Computed values

1. monoclinic barium yttrium gallium oxide (Ba6Y2Ga4O15) in P2/c: r²SCAN shifted to the HSE06 gap refractive index at long wavelengths 1.87, electronic permittivity 3.48, refractive index at 589 nm 1.90, birefringence at long wavelengths 0.026, birefringence at 589 nm 0.028, Abbe number 42
2. monoclinic rubidium yttrium neptunium sulfide (Rb2Y2NpS6) in C2/m: r²SCAN+rVV10 shifted to the HSE06 gap refractive index at long wavelengths 2.07, electronic permittivity 4.29, refractive index at 589 nm 2.15, birefringence at long wavelengths 0.140, birefringence at 589 nm 0.171, Abbe number 18
3. orthorhombic cesium lithium protactinium selenide (CsLiPaSe3) in Cmcm: r²SCAN+rVV10 shifted to the HSE06 gap refractive index at long wavelengths 2.16, electronic permittivity 4.68, refractive index at 589 nm 2.26, birefringence at long wavelengths 0.156, birefringence at 589 nm 0.192, onset of direct absorption at 1 per μm 2.65 eV
4. monoclinic C8H20N10Ni in P2_1/c: r²SCAN+rVV10 shifted to the HSE06 gap refractive index at long wavelengths 1.71, electronic permittivity 2.92, refractive index at 589 nm 1.73, birefringence at long wavelengths 0.114, birefringence at 589 nm 0.121, Abbe number 40